Q: What does HSE06 on r2SCAN geometries give for an In atom (bonded to 6 O; 3.84 Å from the defect) at an O vacancy (charge 0; the missing O was bonded to 1 In and 2 Ga; nearest metals Ga at 1.5 Å, Ga at 1.7 Å, In at 2.2 Å, Ga at 3.5 Å and Ga at 3.6 Å) in amorphous In-Ga oxide (In:Ga = 1:5) (remark: such values missed their lab check, which had only other elements; a learned potential made the glass; the sign means little, as η is near 1)?
A: The ¹¹⁵In quadrupole coupling C_Q (eQV_zz/h) is -258 MHz.

Task: estimate the DFT-HSE06 result for an O vacancy close to the o-Hf0.5Zr0.5O2(100)/a-Al2O3 heterointerface (d = 2.1 Å from interface 2 into the orthorhombic Hf0.5Zr0.5O2 layer, nearest neighbours 1 Hf, 2 Zr) (remark: one site in one model; this method missed its lab check).
Answer: +1/0 CTL referenced to the VBM of amorphous Al2O3 3.41 eV, trap depth below the conduction band of amorphous Al2O3, +1/0 transition 2.02 eV, trap energy above the o-Hf0.5Zr0.5O2 valence band maximum, 0/-2 transition 5.09 eV, thermodynamic (0/-2) charge-state transition level below the CB minimum of orthorhombic-phase Hf0.5Zr0.5O2 0.47 eV, 0/-2 CTL referenced to the VBM of amorphous Al2O3 4.58 eV and trap depth below the conduction band of amorphous Al2O3, 0/-2 transition 0.86 eV

Q: What does DFT-r2SCAN give for a B–vacancy defect pair (BMg–VO) in rock-salt magnesia (charge 0, Cs symmetry, local vibrational mode: the highest of 2) (remark: its lab check passed, but had no case like this)?
A: The ¹¹B→¹⁰B isotope shift of the harmonic frequency for the defect's B atom is 20.1 cm⁻¹.

Q: What does r2SCAN ΔSCF on r2SCAN+rVV10 geometries give for a C atom (in C4H13HfO4; bonded to 3 H and O; C-O 1.44 Å) of reacted Hf(OMe)4 (turned into C4H13HfO4 (with H from the slab, on O)) on amorphous SiO2 terminated with 2.1 OSiMe3 and 2.1 OH per nm² (surface coverage 0.69 nm⁻²) (remark: its lab check passed, but had no case like this; one small patch, and a learned potential made the glass; the surface is metastable, as it has a lower form; other products may be lower)?
A: The C 1s BE (vs. E_vac of the adsorbate-free surface, one-point calibration to experiment) is 291.55 eV.

Task: estimate the r2SCAN+rVV10//rev-vdW-DF2 result for the dissociation of adsorbed Si2H6 into adsorbed SiH3SiH2 and H on Cl-precovered Ru(0001) (5.9 Cl atoms per nm²) (in-plane cell area 1.02 nm²) (remark: the same calculation in rev-vdW-DF2 missed its lab check on clean surfaces' barriers).
Answer: E_TS relative to the gas-phase reactant -3.10 eV

Q: What does PBEsol ΔSCF on r2SCAN+rVV10 geometries give for a surface O atom (bonded to H and 2 La, and to Ta of the adsorbate; donating an H bond to O; 0.1 Å above the adsorbate-free surface's top heavy atom) beside the adsorbed product of the step O-H* + Ta(NMe2)5 → O-Ta(NMe2)4* + HNMe2 on hydroxyl-covered hexagonal La2O3(0001) bearing 10.0 OH groups per square nanometer (surface coverage 0.83 nm⁻²) (remark: its lab check passed, but had no case like this; one of several forms of this termination; the surface is metastable, as it has a lower form; the product may have lower forms; a little less sure, as it converged slowly)?
A: The O 1s BE (vs. E_vac of the adsorbate-free surface, one-point calibration to experiment) is 534.63 eV.

Task: estimate the PBEsol on HSE06 geometries result for Ni on the Al site (NiAl) in alpha-aluminum oxide [R-3c, no. 167] (charge -1, spin 1, about C3 symmetry, nucleus: Al with 6 O at 1.81 to 1.99 Å, 3.21 Å from the atom with the most spin, mean of 3 alike) (remark: the isotropic part lacks core polarization).
Answer: a_iso(²⁷Al) -0.77 MHz and b(²⁷Al) = (A_∥ − A_iso)/2 0.49 MHz

Task: estimate the DFT-HSE06 result for an O vacancy in the near-interface region of crystalline monoclinic ZrO2(001) on amorphous SiO2 (3.5 Å into the monoclinic ZrO2 from interface 2, at a site bonded to 3 Zr, Fermi level at the VBM of monoclinic ZrO2, against O2 molecules) (remark: one site in one model; the defect moves or rebonds away from this site; not checked against measurements).
Answer: formation energy, charge state +2 -1.86 eV